Crystal, Symmetry, System, Functional, Remark, Result, lab value
Bi₂Ra₃O₆, "I4/mmm, #139", -, r2SCAN meta-GGA, -, elastic shear modulus 31 GPa; E 82 GPa, -
Hf3GeN, Cmcm, -, r2SCAN meta-GGA, -, elastic shear modulus 102 GPa; E 259 GPa, -
orthorhombic β-lithium aluminate, -, -, G0W0@r2SCAN, -, computed difference between the direct and fundamental G0W0 band gaps without excitonic effects 0.22 eV, -
InTi₆Sb, "Pm-3, #200", -, r2SCAN meta-GGA, -, density 5.96 g cm⁻³; energy relative to the most stable decomposition products 1 meV atom⁻¹; crystal binding energy relative to isolated atoms 4.45 eV/atom; electronic density of states at the Fermi level N(EF) 0.67 per eV per atom, -
barium superoxide, "C2/c, #15", -, r2SCAN meta-GGA, the magnetic order is undecided, magnetic moment 0.40 μB/atom, -
AlPdHf, "Amm2, #38", -, the RPA on formation and cohesion (on r2SCAN's orbitals), -, RPA cohesive energy 5.03 eV/atom; random-phase-approximation (RPA) formation energy -0.649 eV/atom, -
Be₂ZnTe₃, "Cc, #9", (010) facet, r2SCAN+rVV10, -, γ_surf 0.52 J m-2, -
MoHfN₂, "P4/mmm, #123", -, r2SCAN meta-GGA, -, volume per atom 11.1 Å^3/atom, -
AlMgLiH₆, "R3, #146", -, r2SCAN meta-GGA, the crystal is unstable, energy cost of H₂ loss 0.07 eV per molecule, -
Cr3BO6, Pnma, -, HSE06 hybrid DFT, -, computed energy gap 4.20 eV, -
CdTb₄S₂, "Cmcm, #63", -, r2SCAN meta-GGA, -, density 7.66 g cm⁻³; energy relative to the most stable decomposition products 6 meV atom⁻¹; electronic density of states at the Fermi level N(EF) 0.60 per eV per atom, -
Tl2Pt2O7, Fd-3m, -, r2SCAN meta-GGA, -, volume per atom 12.0 Å^3/atom, -
monoclinic gallium(III) sulfide, -, -, HSE06 hybrid DFT, -, E_form -0.79 eV/atom, "formation enthalpy -516.3 kJ/mol, or -1.07 eV/atom (298 K)"
ordered In₀.₅Al₀.₅O, "R-3m, #166", -, r2SCAN+rVV10, -, elastic shear modulus 103 GPa; E 258 GPa, -
Cr23C6-type Fe₂₃B₆, "Fm-3m, #225", -, "r2SCAN+DMFT at 600 K with a fixed double counting, paramagnetic", -, computed paramagnetic-phase band gap from dynamical mean-field theory 0.0 eV; maximum instantaneous local moment along a single axis (DMFT) 2.48 μ_B; maximum persistent local magnetic moment along one axis in the paramagnetic state (DMFT) 2.02 μ_B, -
TiRh, P4/mmm, -, r2SCAN meta-GGA, -, density 8.50 g cm⁻³; energy relative to the most stable decomposition products 24 meV atom⁻¹; crystal binding energy relative to isolated atoms 5.85 eV/atom; electronic density of states at the Fermi level N(EF) 1.12 per eV per atom, TiRh (phase not stated): density 8.31 g/cm³